{"compound": "beta-silicon nitride", "space_group": "P63/m, no. 176", "system": "point defect Y_Si, charge 0, spin 1/2, about Cs symmetry, nucleus: N with 2 Si at 1.73 Å and 1 Y at 2.17 Å, with the most spin", "method": "PBEsol on HSE06 geometries", "¹⁴N isotropic hyperfine coupling constant [MHz]": 11.1, "b(¹⁴N) in A∥ = a + 2b [MHz]": 22.2, "quadrupolar coupling constant C_Q for nitrogen-14 [MHz]": 2.94, "spin-up minus spin-down electron count in the atom's Voronoi cell [electrons]": 0.459}
{"compound": "gallium nitride", "system": "Ge_Ga–V_Ga pair, charge -1, spin 1/2, about Cs symmetry, nucleus: N with 4 Ga at 1.94 to 1.97 Å, 2.97 Å from the atom with the most spin", "method": "PBEsol on HSE06 geometries", "¹⁴N isotropic hyperfine coupling constant [MHz]": 3.22, "b(¹⁴N) in A∥ = a + 2b [MHz]": 2.26, "quadrupolar coupling constant C_Q for nitrogen-14 [MHz]": 0.09, "spin-up minus spin-down electron count in the atom's Voronoi cell [electrons]": 0.042}
{"compound": "aluminum nitride", "system": "point defect As_N, charge +1, spin 1/2, about C3v symmetry, nucleus: N with 4 Al at 1.85 to 1.90 Å, 3.1 Å from the atom with the most spin, mean of 3 alike", "method": "PBEsol on HSE06 geometries", "¹⁴N isotropic hyperfine coupling constant [MHz]": 6.41, "b(¹⁴N) in A∥ = a + 2b [MHz]": 3.66, "quadrupolar coupling constant C_Q for nitrogen-14 [MHz]": 0.25, "spin-up minus spin-down electron count in the atom's Voronoi cell [electrons]": 0.072}